Relaxed structures from a DFT study of a vacancy of Te next to interstitial H in CdTe (F-43m)

They can include metastable forms, forms that only their symmetry keeps from distorting, and reference structures, such as a clean host or a free molecule. Many lattices were held, and may come from another functional. Learned potentials proposed many of the starting structures, and made any amorphous part.

A supercell with the defect (108 Cd, 1 H and 107 Te atoms, charge -1), relaxed in r2SCAN:
216
Lattice="0 0 19.6721 0 19.6724 0 -19.6724 0 0" pbc="T T T"
Cd -13.105 -0.001 0.001
Cd -3.264 3.174 0.024
Cd -0.021 6.54 0.017
Cd -3.274 9.857 0.014
Cd -6.554 13.135 0.014
Cd -9.824 16.403 0.009
Cd -19.487 19.357 0.313
Cd -3.324 17.061 0.656
Te -11.473 1.646 1.641
Te -14.756 4.923 1.645
Te -8.2 4.925 1.636
Te -1.642 4.88 1.642
Te -18.048 8.197 1.639
Te -11.478 8.197 1.639
Te -4.912 8.197 1.639
Te -14.754 11.468 1.633
Te -8.197 11.471 1.642
Te -1.642 11.514 1.636
Te -17.98 14.729 1.587
Te -11.473 14.747 1.637
Te -4.944 14.796 1.624
Te -14.743 18.032 1.64
Te -8.187 18.033 1.639
H -0.15 18.026 1.645
Te -4.949 1.606 1.654
Te -17.986 1.657 1.692
Cd -3.324 19.021 2.617
Cd -19.473 16.7 2.971
Cd -16.326 0.036 3.316
Cd -0.087 3.184 3.332
Cd -13.09 3.304 3.282
Cd -6.559 3.264 3.267
Cd -16.433 6.535 3.281
Cd -3.275 6.537 3.264
Cd -9.815 6.578 3.281
Cd -13.137 9.817 3.283
Cd -6.525 9.863 3.282
Cd -0.02 9.855 3.26
Cd -16.384 13.111 3.281
Cd -9.855 13.091 3.283
Cd -3.263 13.222 3.252
Cd -6.586 16.35 3.323
Cd -13.105 16.395 3.278
Cd -9.824 19.663 3.269
Te -1.799 1.368 4.645
Te -1.536 14.989 4.684
Te -8.211 1.644 4.924
Te -18.078 4.879 4.904
Te -11.462 4.946 4.93
Te -4.905 4.892 4.909
Te -14.792 8.188 4.921
Te -8.163 8.206 4.923
Te -1.643 8.196 4.905
Te -18.054 11.496 4.907
Te -11.492 11.451 4.928
Te -4.876 11.523 4.898
Te -8.245 14.724 4.948
Te -14.745 14.751 4.921
Te -11.473 18.035 4.925
Te -4.945 18.049 4.878
Te -17.98 18.084 4.942
Te -14.704 1.676 4.954
Cd -3.231 3.111 6.389
Cd -0.045 13.262 6.41
Cd -0.086 0.055 6.461
Cd -3.264 9.864 6.541
Cd -3.263 16.42 6.451
Cd -6.555 19.659 6.539
Cd -13.09 0.004 6.582
Cd -16.416 3.283 6.56
Cd -9.832 3.288 6.566
Cd -6.521 6.547 6.553
Cd -0.028 6.532 6.55
Cd -13.133 6.566 6.561
Cd -16.434 9.843 6.556
Cd -9.822 9.83 6.561
Cd -13.122 13.104 6.568
Cd -6.542 13.118 6.554
Cd -16.384 16.391 6.561
Cd -9.856 16.39 6.581
Te -1.684 4.84 8.118
Te -1.608 11.549 8.123
Te -4.876 14.774 8.15
Te -18.078 1.626 8.157
Te -4.905 1.63 8.17
Te -11.463 1.651 8.225
Te -14.773 4.925 8.203
Te -8.178 4.924 8.202
Te -18.068 8.19 8.191
Te -11.478 8.197 8.2
Te -4.888 8.205 8.189
Te -14.779 11.47 8.202
Te -8.18 11.471 8.201
Te -11.493 14.744 8.221
Te -18.054 14.765 8.176
Te -14.754 18.04 8.204
Te -8.199 18.03 8.202
Te -1.642 18.036 8.158
Cd -16.433 0.005 9.812
Cd -13.134 3.283 9.844
Cd -6.521 3.275 9.824
Cd -0.028 3.273 9.81
Cd -3.253 6.526 9.803
Cd -16.425 6.561 9.84
Cd -9.829 6.558 9.836
Cd -13.126 9.836 9.836
Cd -6.532 9.834 9.839
Cd -0.034 9.865 9.806
Cd -16.433 13.116 9.828
Cd -9.822 13.111 9.842
Cd -3.264 13.131 9.809
Cd -6.526 16.39 9.809
Cd -0.02 16.412 9.817
Cd -3.274 19.658 9.815
Cd -9.815 0.003 9.855
Cd -13.137 16.39 9.855
Te -14.793 1.643 11.468
Te -8.164 1.644 11.484
Te -1.643 1.627 11.474
Te -18.068 4.912 11.47
Te -11.478 4.921 11.476
Te -4.889 4.911 11.482
Te -14.772 8.197 11.475
Te -8.184 8.197 11.475
Te -1.644 8.197 11.475
Te -18.068 11.481 11.481
Te -11.478 11.472 11.474
Te -4.888 11.483 11.468
Te -8.164 14.749 11.466
Te -14.792 14.751 11.484
Te -1.643 14.767 11.476
Te -18.048 18.033 11.475
Te -11.479 18.033 11.476
Te -4.912 18.033 11.475
Cd -13.138 0.004 13.096
Cd -6.526 0.005 13.14
Cd -16.434 3.277 13.122
Cd -9.822 3.283 13.108
Cd -3.264 3.265 13.141
Cd -0.034 6.529 13.143
Cd -13.127 6.558 13.115
Cd -6.532 6.561 13.111
Cd -16.424 9.833 13.11
Cd -9.829 9.837 13.115
Cd -3.253 9.869 13.146
Cd -13.133 13.111 13.106
Cd -6.521 13.119 13.125
Cd -0.028 13.122 13.139
Cd -16.433 16.391 13.137
Cd -9.815 16.392 13.094
Cd -3.275 16.409 13.135
Cd -0.02 19.655 13.131
Te -11.493 1.65 14.73
Te -14.78 4.923 14.749
Te -8.181 4.923 14.749
Te -14.773 11.469 14.747
Te -8.178 11.47 14.748
Te -11.462 14.742 14.726
Te -14.756 18.027 14.748
Te -8.2 18.036 14.748
Te -18.055 1.628 14.776
Te -4.876 1.62 14.8
Te -1.607 4.845 14.827
Te -18.068 8.202 14.76
Te -11.478 8.196 14.751
Te -4.889 8.19 14.761
Te -1.683 11.554 14.832
Te -18.077 14.767 14.792
Te -4.905 14.764 14.78
Te -1.642 18.03 14.791
Cd -16.389 0.002 16.393
Cd -9.855 0.005 16.369
Cd -13.123 3.289 16.382
Cd -6.542 3.277 16.395
Cd -16.434 6.55 16.395
Cd -3.264 6.532 16.407
Cd -9.822 6.564 16.39
Cd -13.133 9.828 16.389
Cd -6.521 9.848 16.397
Cd -0.028 9.862 16.399
Cd -16.416 13.112 16.389
Cd -9.831 13.107 16.385
Cd -13.09 16.39 16.368
Cd -6.558 16.406 16.408
Cd -0.047 3.132 16.539
Cd -0.087 16.339 16.487
Cd -3.263 19.648 16.497
Cd -3.231 13.283 16.56
Te -14.747 1.641 18.031
Te -8.245 1.67 18.002
Te -18.055 4.896 18.044
Te -11.493 4.942 18.022
Te -14.792 8.204 18.03
Te -8.164 8.188 18.028
Te -1.643 8.198 18.045
Te -11.462 11.448 18.021
Te -18.078 11.515 18.045
Te -4.905 11.502 18.043
Te -14.704 14.718 17.996
Te -8.21 14.748 18.028
Te -17.985 17.979 18.014
Te -11.473 18.031 18.025
Te -4.876 4.872 18.051
Te -4.948 18.019 18.067
Te -1.536 1.404 18.267
Te -1.799 15.028 18.303
Cd -6.585 0.045 19.627
Cd -0.087 13.212 19.616
Cd -16.325 16.356 19.635
Cd -16.389 3.277 19.67
Cd -9.855 3.303 19.667
Cd -6.526 6.532 19.667
Cd -13.138 6.576 19.668
Cd -9.814 9.818 19.67
Cd -16.433 9.86 19.668
Cd -13.09 13.091 19.668
